- the reaction 1/2 [RuF5]2(g) + 5/4 CH3OH(g) → Ru(s) + 5/4 CO(g) + 5 HF(g): r²SCAN+rVV10//rev-vdW-DF2 (remark: this method missed its lab check, putting depositions too far uphill) reaction energy without zero-point or thermal corrections -0.72 eV, free energy of reaction, ΔG_r, at 200 °C and a partial pressure of 1 bar for each gas -3.98 eV, free energy of reaction, ΔG_r, at 300 °C and a partial pressure of 1 bar for each gas -4.60 eV, free energy of reaction, ΔG_r, at 400 °C and a partial pressure of 1 bar for each gas -5.22 eV
- reaction 2 Ru(dmbd)(CO)3(g) + 3 SiH3N(CH3)2(g) → Ru2Si3(s) + 3 CH3NCH2(g) + 6 C2H2(g) + 6 CO(g) + 10 H2(g), dmbd: 2,3-dimethylbutadiene: rev-vdW-DF2 (remark: this method missed its lab check, putting depositions too far uphill) reaction energy without zero-point or thermal corrections 21.98 eV, free energy of reaction, ΔG_r, at 200 °C and a partial pressure of 1 bar for each gas 6.42 eV, free energy of reaction, ΔG_r, at 300 °C and a partial pressure of 1 bar for each gas 3.68 eV, free energy of reaction, ΔG_r, at 400 °C and a partial pressure of 1 bar for each gas 0.93 eV
- reaction 1/2 Ru(s) + RuOF4(g) → 1/2 RuO2(s) + RuF4(g): r²SCAN+rVV10//rev-vdW-DF2 (remark: this method missed its lab check, putting depositions too far uphill) reaction energy without zero-point or thermal corrections -0.68 eV, free energy of reaction, ΔG_r, at 200 °C and a partial pressure of 1 bar for each gas -0.78 eV, free energy of reaction, ΔG_r, at 300 °C and a partial pressure of 1 bar for each gas -0.80 eV, free energy of reaction, ΔG_r, at 400 °C and a partial pressure of 1 bar for each gas -0.82 eV
- reaction 3 Rh(acac)3(g) + 8 SiH2I2(g) → Rh3Si4(s) + 4 SiI4(g) + 9 CH3CCH(g) + 9 CH2CO(g) + 7/2 H2(g) + 9 H2O(g), acac: acetylacetonate: r²SCAN+rVV10//rev-vdW-DF2 (remark: this method missed its lab check, putting depositions too far uphill) reaction energy without zero-point or thermal corrections 24.79 eV, free energy of reaction, ΔG_r, at 200 °C and a partial pressure of 1 bar for each gas 5.12 eV, free energy of reaction, ΔG_r, at 300 °C and a partial pressure of 1 bar for each gas 1.36 eV, free energy of reaction, ΔG_r, at 400 °C and a partial pressure of 1 bar for each gas -2.36 eV
- reaction Mo((CH3)3CN)2Cl2(g) + 3 H2(g) → Mo(s) + 2 CH3CN(g) + 4 CH4(g) + 2 HCl(g): optB88-vdW//rev-vdW-DF2 (remark: this method missed its lab check, putting depositions too far uphill) reaction energy without zero-point or thermal corrections 1.62 eV, free energy of reaction, ΔG_r, at 200 °C and a partial pressure of 1 bar for each gas -1.50 eV, free energy of reaction, ΔG_r, at 300 °C and a partial pressure of 1 bar for each gas -2.14 eV, free energy of reaction, ΔG_r, at 400 °C and a partial pressure of 1 bar for each gas -2.76 eV
- the reaction Ru(CO)5(g) + 3 [AlH(CH3)2]2(g) → RuAl6(s) + 5 CO(g) + 6 CH3(g) + 6 CH4(g): rev-vdW-DF2 (remark: this method missed its lab check, putting depositions too far uphill) reaction energy without zero-point or thermal corrections 9.85 eV, free energy of reaction, ΔG_r, at 200 °C and a partial pressure of 1 bar for each gas 1.56 eV, free energy of reaction, ΔG_r, at 300 °C and a partial pressure of 1 bar for each gas -0.06 eV, free energy of reaction, ΔG_r, at 400 °C and a partial pressure of 1 bar for each gas -1.65 eV
- the reaction 3 MoO2Br2(g) + 5 Si2Cl6(g) + 15 H2(g) → Mo3Si(s) + 3 SiBr2(g) + 6 SiO(g) + 30 HCl(g): rev-vdW-DF2 (remark: this method missed its lab check, putting depositions too far uphill) reaction energy without zero-point or thermal corrections 31.37 eV, free energy of reaction, ΔG_r, at 200 °C and a partial pressure of 1 bar for each gas 18.97 eV, free energy of reaction, ΔG_r, at 300 °C and a partial pressure of 1 bar for each gas 16.49 eV, free energy of reaction, ΔG_r, at 400 °C and a partial pressure of 1 bar for each gas 14.04 eV
- reaction 16 TiAl(s) + TiCpCl3(g) → 8 TiAl2(s) + 3/2 TiCl2(s) + 5/2 TiH2(s) + 5 TiC(s): rev-vdW-DF2 (remark: this method missed its lab check, putting depositions too far uphill) reaction energy without zero-point or thermal corrections -11.96 eV, free energy of reaction, ΔG_r, at 200 °C and a partial pressure of 1 bar for each gas -10.65 eV, free energy of reaction, ΔG_r, at 300 °C and a partial pressure of 1 bar for each gas -10.29 eV, free energy of reaction, ΔG_r, at 400 °C and a partial pressure of 1 bar for each gas -9.93 eV